Simulation summary

With DFT (LDA), we obtain for AsBMnO in #26 (at a pressure of 12 GPa) a magnetic moment of 0.00 μ_B/atom.